Task: estimate the SevenNet-l3i5 (machine-learned potential) result for Mg<sub>4</sub>SO<sub>3</sub> [Pm-3m] (remark: doubtful: the cell and its end members may not have kept one structure).
Answer: ΔE<sub>mix</sub> vs. Fm-3m MgO and Fm-3m MgS 280.9 meV per atom